Calculated properties

Calculations on InGa3P3Sb (P3m1) (at 2 GPa) with PBEsol yield a softest optical mode frequency at q = 0 (negative if unstable) of 39.65 cm^-1.

With r2SCAN+D3(BJ), we obtain for intermetallic WMo6 (R-3m) a calculated energy band gap of 0.00 eV.